Formula, Space group, Case, Functional, Computed band gap E_g [eV]
HSF, No. 19, -, HSE12, 3.95
Hf3Zr2VN6, No. 156, (0001) plane strained biaxially by -1%, r2SCAN+D3(BJ), 0.00